Computed values

## a single H adatom on bare Si(100), with buckled dimers (p(2×2))
transition-state theory on PBEsol with r2SCAN+rVV10's prefactor results
remark: the same calculation in r2SCAN+rVV10 missed its lab check on barriers; the search for paths was incomplete
site-to-site jump frequency per path along the easiest direction at 25 °C: 7.4e-13 s⁻¹
site-to-site jump frequency per path along the easiest direction at 100 °C: 8.9e-08 s⁻¹
site-to-site jump frequency per path along the easiest direction at 250 °C: 0.058 s⁻¹
site-to-site jump frequency per path along the easiest direction at 400 °C: 100 s⁻¹

## pair of neutral He and Al atoms in vacuum, lowest electronic state found, relative to the separate atoms
scalar-relativistic Hartree-Fock results
remark: not checked against measurements
E_int at R = 0.25 Å: 430.0 eV
E_int at R = 0.3 Å: 302.1 eV
E_int at R = 0.35 Å: 225.1 eV
E_int at R = 0.4 Å: 174.7 eV
E_int at R = 0.45 Å: 138.0 eV
E_int at R = 0.5 Å: 109.1 eV

## amorphous indium gallium zinc oxide with an atomic ratio of In:Ga:Zn = 1:1:2, O atom (bonded to 2 Ga and 1 Zn; 3.19 Å from the defect) at an O vacancy (charge 0; the missing O was bonded to 1 In, 1 Ga and 2 Zn; nearest metals Zn at 1.6 Å, Zn at 1.7 Å, In at 2.1 Å, Ga at 2.9 Å and Ga at 3.7 Å)
r2SCAN results
remark: such values missed their lab check; a learned potential made the glass; includes a lasting rearrangement of the glass
C_Q (e²qQ/h) of ¹⁷O: 5.85 MHz
electric field gradient asymmetry parameter: 0.68

## zinc- and tin-codoped wurtzite AlN, with 8.33% and 8.33% of cation sites occupied, respectively, stress-free, one quasi-random Al40Zn4Sn4N48 cell, single domain
LDA results
remark: the same calculation in r2SCAN+rVV10 missed its lab check
piezo coefficient d33: 6.7 pm/V
piezo coefficient d31: -2.9 pm/V
piezo coefficient d15: -4.0 pm/V
effective d33,f of a film clamped by its substrate, along c: 4.87 pm/V

## symmetric Σ29 (423) [11-2] tilt boundary in fcc gold
r2SCAN results
remark: not checked against measurements
ideal work of separation referenced to relaxed pristine surfaces: 1.60 J/m2
bulk work of separation W_sep for the same planes as the GB: 1.96 J/m2

## reaction Ru(PF3)5(g) + 3 CH3CH2I(g) + 15 H2(g) → Ru(s) + 3 C2H4(g) + 5 PH3(g) + 15 HF(g) + 3 HI(g)
CCSD(T) with measured sublimation enthalpies results
ΔHr at 298 K: 11.86 eV

## gas-phase reaction InMe2(CF3) → InMe(CF3) + Me
PBE0-D3(BJ) results
remark: not checked against measurements
bond dissociation enthalpy (BDE) at 298 K: 258.1 kJ/mol
ΔS_rxn at 298 K and 1 bar: 139 J/(mol K)

## H_i at the Si3N4/GaN interface for both polarities of GaN, 1.8 Å into the amorphous Si3N4 from interface 2, the N face, (000-1), of GaN against Si3N4, bonded to 1 N at charge +1, bonded to 1 Si at charge -1
HSE06 results
remark: one site in one model; its depth differs with its charge
net spin moment of the cell at charge -1: 0.00 μB
minimum bond length at the H atom (H–Si bond), charge state -1: 1.437 Å
IAO charge on the hydrogen atom (q = -1): -0.17 e

## gas-phase dissociative electron attachment e⁻ + ZnCl(OtBu) → ZnCl + OtBu⁻
B2GP-PLYP-D3(BJ)//ωB97X-D3(BJ) results
remark: not checked against measurements
thermochemical onset at 0 K: 1.87 eV

## amorphous InGaZnO4 quenched at 270 K/ps, O atom (bonded to 2 Ga and 1 Zn; 3.89 Å from the defect) at an O vacancy holding two H (charge 0; as two H on metals; the missing O was bonded to 2 In, 1 Ga and 1 Zn; nearest metals Ga at 1.8 Å, In at 2.2 Å, In at 2.3 Å, Zn at 2.3 Å and In at 3.6 Å)
LAK on r2SCAN geometries results
remark: such values missed their lab check; a learned potential made the glass
C_Q (e²qQ/h) of ¹⁷O: 5.27 MHz

## bixbyite In2O3, Br dopant on an O site (Br_O), charge +3, atom: In with 4 O at 2.04 to 2.11 Å and 1 Br at 2.57 Å, 2.6 Å from the defect
r2SCAN ΔSCF results
remark: such values missed their lab check, which had only other elements
In 3d BE shift referenced to the same crystallographic site in the pristine host: 1.65 eV
In 3d core-level binding energy shift relative to the average over In sites in the perfect crystal: 1.66 eV
initial-state term of ΔEB(In 3d) (defective minus perfect crystal, same site): 1.83 eV
final-state term of the In 3d CLS (referenced to the equivalent site in the defect-free bulk): -0.18 eV

## TaC (Fm-3m), randomly placed O atoms on C sites, 2.9 per 100 lattice sites, or 6% of the C sites
LDA on PBEsol geometries results
g(EF), electronic density of states per atom at the Fermi level: 0.31 states/(eV atom)

## amorphous oxide of In and Ga in the atomic ratio 1:1, nearest metal to an H on metal at an O vacancy holding two H (charge +2)
r2SCAN ΔSCF results
remark: not checked against measurements; a learned potential made the glass; some sites aren't minima in HSE06
intersite spread in the chemical shift of the Ga 2p photoelectron binding energy (1σ, restricted to the 4 sites where that atom is Ga): 0.30 eV

## Ga2O3 (amorphous), O atom (bonded to 3 Ga; 2.46 Å from the defect) at an O vacancy holding two H (charge 0; as two H on metals; the missing O was bonded to 3 Ga; nearest metals Ga at 1.7 Å, Ga at 1.9 Å, Ga at 2.1 Å, Ga at 2.9 Å and Ga at 3.2 Å)
LAK on r2SCAN geometries results
remark: such values missed their lab check; a learned potential made the glass
C_Q (e²qQ/h) of ¹⁷O: 3.25 MHz

## AlCl3 in solid form, layered structure, space group C2/m, 2 formula units per primitive cell
rev-vdW-DF2 results
mass per unit volume: 2.490 g/cm3
unique-axis lattice constant: 10.289 Å
frequency of the lowest optical mode at the Γ point: 113 cm-1

## gas-phase reaction Pb(NEtMe)4 → Pb(NEtMe)3 + NEtMe
PBE0-D3(BJ) results
remark: not checked against measurements
bond dissociation enthalpy (BDE) at 298 K: 82.9 kJ/mol
ΔS_rxn at 298 K and 1 bar: 215 J/(mol K)

## WSi2, (2 2 -1) surface, C11b structure, unreconstructed, vicinal to (110), lowest-energy edge termination in PBEsol at midway chemical potentials, whose least coordinated atom is Si with 5 neighbours, with 1 more Si atom per period than the crystal and its terraces would have
LDA on rescaled PBEsol geometries results
remark: not checked against measurements
electron work function: 4.56 eV

## thermal ALD of MoSi2 on Si-terminated tetragonal MoSi2(112) using Mo(CO)6 and then Si2H6, doses: 10 Pa for 2 s then 100 Pa for 10 s, with 5 s purges
a mean-field microkinetic model on optB88-vdW//rev-vdW-DF2 (worse than guessing on published processes) results
remark: this model missed its lab check; the model has no sink for the precursor's carbon, so any that stays limits growth; saturation is unsure, as dense layers rebuild the surface; no growth of MoSi2; that may be false, as this functional puts deposition too far uphill
net Mo growth per cycle at 100 °C: 0.00 atoms/nm²
net Si growth per cycle at 100 °C: 0.00 atoms/nm²
net Mo growth per cycle at 200 °C: 0.00 atoms/nm²
net Si growth per cycle at 200 °C: 0.00 atoms/nm²
net Mo growth per cycle at 300 °C: 0.017 atoms/nm²
net Si growth per cycle at 300 °C: 0.035 atoms/nm²

## gas-phase reaction Ti(OMe)4(PMe3) → Ti(OMe)4 + PMe3
PBE0-D3(BJ) results
remark: not checked against measurements
bond dissociation enthalpy (BDE) at 298 K: 38.0 kJ/mol
ΔS_rxn at 298 K and 1 bar: 167 J/(mol K)

## Mn substituting for Al at the Σ5 (310)[001] symmetric tilt grain boundary in L12 Al3Sc, 1.89 solute atoms per nm²
r2SCAN results
closest Mn-Al approach: 2.54 Å
closest Mn-Sc approach: 3.10 Å
GB expansion along the plane normal, referenced to the clean GB: -0.06 Å
Mn impurity moment: 3.08 μB

## gas-phase dissociation BH2(vinyl)⁻ → BH(vinyl)⁻ (rearranged) + H
ωB97M-V//ωB97X-D3(BJ) results
remark: not checked against measurements
D(0 K): 2.43 eV

## dissociative electron capture by gaseous Ni(CO)3(N2) to form the Ni(CO)3⁻ anion and neutral N2
PBE0-D3(BJ)//ωB97X-D3(BJ) results
remark: not checked against measurements
thermochemical onset at 0 K: -0.93 eV

## Al (#225), (3 -1 1)-oriented surface, unreconstructed, vicinal to (100)
RPBE on rescaled PBEsol geometries results
remark: not checked against measurements
electron work function: 4.10 eV

## pair of neutral B and Y atoms in vacuum, lowest electronic state found, relative to the separate atoms
scalar-relativistic PBE0 results
remark: not checked against measurements
E_int at R = 0.125 Å: 9164.5 eV
E_int at R = 0.15 Å: 6614.1 eV
E_int at R = 0.2 Å: 3837.7 eV
E_int at R = 0.25 Å: 2485.5 eV
E_int at R = 0.3 Å: 1702.9 eV
E_int at R = 0.35 Å: 1183.5 eV